First-principles data

We ran HSE06 ΔSCF on r²SCAN+rVV10 geometries on a surface N atom (bonded to H, N and 2 Si; donating an H bond to N; 1.4 Å below the adsorbate-free surface's top heavy atom) beside reacted XeF2 (split into Xe (with no bond to the surface), F (with no bond to the surface) and F (on Si)) on β-Si3N4(0001) with 6.0 NH2 and 6.0 NH per nm² (coverage 0.67 per nm²) (remark: its lab check passed, but had no case like this; other products may be lower) and found that its E<sub>B</sub>(N 1s) (adsorbate-free surface E<sub>vac</sub> = 0, calibrated to one experimental line) is 403.84 eV and its N 1s binding energy shift relative to the substrate peak is 3.41 eV. We ran r²SCAN ΔSCF on r²SCAN+rVV10 geometries on an N atom (in C4H12N, which has no bond to the surface; bonded to 3 H and C; donating 2 H bonds to O) of reacted tBuNH2 (turned into C4H12N (with H from the slab, with no bond to the surface)) on non-crystalline SiO<sub>2</sub> carrying 4.1 OH per nm² of surface (coverage 0.69 per nm²) (remark: its lab check passed, but had no case like this; one small patch, and a learned potential made the glass; the surface is metastable, as it has a lower form; other products may be lower) and found that its E<sub>B</sub>(N 1s) (adsorbate-free surface E<sub>vac</sub> = 0, calibrated to one experimental line) is 407.25 eV.